Computed values

Ba3SrTi4O12 [I4mm] (carriers: electrons) was studied in HSE06 with spin-orbit coupling where it matters, at 300 K, where its conduction-band DOS effective mass from HSE06 equals 1.15 m_0.
Within HSE06 with spin-orbit coupling where it matters, at 300 K, wolframite-type TaInO4 is found to have a conduction-band DOS effective mass from HSE06 of 1.88 m_0.
monoclinic Sn2Ge2O7 [C2, monoclinic] was studied in HSE06 with spin-orbit coupling where it matters, at 300 K, where its conduction-band DOS effective mass from HSE06 equals 1.22 m_0.
Within HSE06 with spin-orbit coupling where it matters, at 300 K, hexagonal Al8AuAg7O16 [P-6m2, hexagonal] (carriers: electrons) is found to have a conduction-band DOS effective mass from HSE06 of 0.79 m_0.
Within HSE06 with spin-orbit coupling where it matters, at 300 K, dolomite-type SrSn(BO3)2 [R-3] is found to have a conduction-band DOS effective mass from HSE06 of 0.67 m_0.
GaV3O9 [C2/c] was studied in HSE06 with spin-orbit coupling where it matters, at 300 K, where its conduction-band DOS effective mass from HSE06 equals 5.28 m_0.
normal spinel Al2MgO4 was studied in HSE06 with spin-orbit coupling where it matters, at 300 K, where its conduction-band DOS effective mass from HSE06 equals 0.39 m_0.
LaYO2(O2) [Cm] was studied in HSE06 with spin-orbit coupling where it matters, at 300 K, where its conduction-band DOS effective mass from HSE06 equals 1.33 m_0.
Within HSE06 with spin-orbit coupling where it matters, at 300 K, tetragonal MgAg2SiO4 [I-4, tetragonal] is found to have a conduction-band DOS effective mass from HSE06 of 0.40 m_0.
rhombohedral Ag3LaS3 [R-3, rhombohedral] (carriers: electrons) was studied in HSE06 with spin-orbit coupling where it matters, at 300 K, where its conduction-band DOS effective mass from HSE06 equals 0.27 m_0.
monoclinic SnHfO4 [P2/c, monoclinic] (carriers: electrons) was studied in HSE06 with spin-orbit coupling where it matters, at 300 K, where its conduction-band DOS effective mass from HSE06 equals 0.49 m_0.
monoclinic Nb3LaO9 [C2/m, monoclinic] (carriers: electrons) was studied in HSE06 with spin-orbit coupling where it matters, at 300 K, where its conduction-band DOS effective mass from HSE06 equals 0.76 m_0.
Within HSE06 with spin-orbit coupling where it matters, at 300 K, orthorhombic Mg2BaO3 [Immm, orthorhombic] is found to have a conduction-band DOS effective mass from HSE06 of 0.58 m_0.
Within HSE06 with spin-orbit coupling where it matters, at 300 K, monoclinic ordered AgIn0.125Ga0.875O2 [C2/m, monoclinic] (carriers: electrons) is found to have a conduction-band DOS effective mass from HSE06 of 0.38 m_0.
tetragonal Ga2MgGeN4 [I-42m, tetragonal] was studied in HSE06 with spin-orbit coupling where it matters, at 300 K, where its conduction-band DOS effective mass from HSE06 equals 0.22 m_0.
double perovskite Sr2AlTaO6 [Fm-3m] was studied in HSE06 with spin-orbit coupling where it matters, at 300 K, where its conduction-band DOS effective mass from HSE06 equals 1.50 m_0.
orthorhombic BeGeN2 [Pna21, orthorhombic] was studied in HSE06 with spin-orbit coupling where it matters, at 300 K, where its conduction-band DOS effective mass from HSE06 equals 0.37 m_0.
Within HSE06 with spin-orbit coupling where it matters, at 300 K, rhombohedral Sr3B2O6 [R-3c, rhombohedral] is found to have a conduction-band DOS effective mass from HSE06 of 0.48 m_0.
Within HSE06 with spin-orbit coupling where it matters, at 300 K, Sn2Pr2O7 pyrochlore (remark: without spin-orbit coupling) is found to have a conduction-band DOS effective mass from HSE06 of 0.33 m_0.
orthorhombic SnCa2O4 [Pbam, orthorhombic] was studied in HSE06 with spin-orbit coupling where it matters, at 300 K, where its conduction-band DOS effective mass from HSE06 equals 0.39 m_0.
monoclinic ZnMg5O6 [C2/m, monoclinic] was studied in HSE06 with spin-orbit coupling where it matters, at 300 K, where its conduction-band DOS effective mass from HSE06 equals 0.35 m_0.
Within HSE06 with spin-orbit coupling where it matters, at 300 K, β-Ga2O3 [C2/m] is found to have a conduction-band DOS effective mass from HSE06 of 0.27 m_0.
Within HSE06 with spin-orbit coupling where it matters, at 300 K, cubic In2CaO4 [Fd-3m, cubic] is found to have a conduction-band DOS effective mass from HSE06 of 0.32 m_0.
Within HSE06 with spin-orbit coupling where it matters, at 300 K, monoclinic Y2O4 [C2/m, monoclinic] is found to have a conduction-band DOS effective mass from HSE06 of 2.47 m_0.
rhombohedral AlZnAsSe [R3m, rhombohedral] (carriers: electrons) was studied in HSE06 with spin-orbit coupling where it matters, at 300 K, where its conduction-band DOS effective mass from HSE06 equals 0.14 m_0.
rhombohedral ordered Mg0.5Hg0.5O [R-3m, rhombohedral] was studied in HSE06 with spin-orbit coupling where it matters, at 300 K, where its conduction-band DOS effective mass from HSE06 equals 1.92 m_0.
trigonal AgSbTeO6 [P-31c, trigonal] was studied in HSE06 with spin-orbit coupling where it matters, at 300 K, where its conduction-band DOS effective mass from HSE06 equals 0.36 m_0.
orthorhombic VZn2N3 [Cmc21, orthorhombic] was studied in HSE06 with spin-orbit coupling where it matters, at 300 K, where its conduction-band DOS effective mass from HSE06 equals 0.81 m_0.
cubic Pt2Nd2O7 [Fd-3m, cubic] was studied in HSE06 with spin-orbit coupling where it matters, at 300 K (remark: without spin-orbit coupling), where its conduction-band DOS effective mass from HSE06 equals 1.44 m_0.
Within HSE06 with spin-orbit coupling where it matters, at 300 K, orthorhombic ordered In0.5Ga0.5N [Pmc21, orthorhombic] is found to have a conduction-band DOS effective mass from HSE06 of 0.14 m_0.
Within HSE06 with spin-orbit coupling where it matters, at 300 K, ScInN2 [Pmc21] is found to have a conduction-band DOS effective mass from HSE06 of 0.35 m_0.
Within HSE06 with spin-orbit coupling where it matters, at 300 K, spinel Rh2MgO4 is found to have a conduction-band DOS effective mass from HSE06 of 2.05 m_0.